{"formula": "amorphous InGaZnO₄ generated with a cooling rate of 3 K/ps", "case": "O atom (bonded to 2 In and 1 Zn; 3.55 Å from the defect) at an O vacancy (charge +2; the missing O was bonded to 2 Ga and 2 Zn; nearest metals Ga at 2.1 Å, Zn at 2.2 Å, Zn at 2.3 Å, Ga at 2.3 Å and In at 3.4 Å)", "xc": "r2SCAN", "remark": "such values missed their lab check; a learned potential made the glass", "¹⁷O quadrupolar coupling constant C_Q [MHz]": 5.43, "EFG asymmetry parameter η": 0.46}
{"formula": "amorphous InGaZnO_x (In/Ga/Zn molar ratio 2/1/1)", "case": "O atom (bonded to 3 In and 1 Ga at 1.91 to 2.40 Å), defect-free quenched configuration #1", "xc": "LAK on r²SCAN geometries", "remark": "such values missed their lab check; a learned potential made the glass", "¹⁷O quadrupolar coupling constant C_Q [MHz]": 2.78}
{"formula": "amorphous InGaZnO_x (In/Ga/Zn molar ratio 3/1/2)", "case": "O atom (bonded to 3 In at 2.09 to 2.15 Å), defect-free quenched configuration #6", "xc": "r²SCAN with semicore states", "remark": "such values missed their lab check; a learned potential made the glass", "¹⁷O quadrupolar coupling constant C_Q [MHz]": 5.30}
{"formula": "amorphous InGaZnO_x (In/Ga/Zn molar ratio 1/1/4)", "case": "O atom (bonded to 1 In and 3 Zn; 3.48 Å from the defect) at interstitial H (charge -1; as H on metal; nearest metals Ga at 1.6 Å, Zn at 2.6 Å, Zn at 2.9 Å, Zn at 3.0 Å and Zn at 3.0 Å)", "xc": "r2SCAN", "remark": "such values missed their lab check; a learned potential made the glass; usually not the lowest form at this charge", "¹⁷O quadrupolar coupling constant C_Q [MHz]": 3.42, "EFG asymmetry parameter η": 0.70}